| crystal | system | theory | Si–H(leaving group) Wiberg bond index | IAO net charge q(Si) of the central atom [e] | IAO charge on the leaving H [e] | Si-F Wiberg bond order (forming bond) |
|---|---|---|---|---|---|---|
| transition state in the aqueous cleavage of the Si-H bond of SiH2(GeH3)-H (a cluster model of SiGe) by HF with H3O⁺ | 3 further explicit waters, etchant at 1 mol/L, its parts already together, direct path with no adduct; at this point: Si-F forms, Si-H breaks and 3 H transfers | ωB97M-V/SMD//B3LYP-D4 | 0.46 | 0.72 | -0.26 | 0.36 |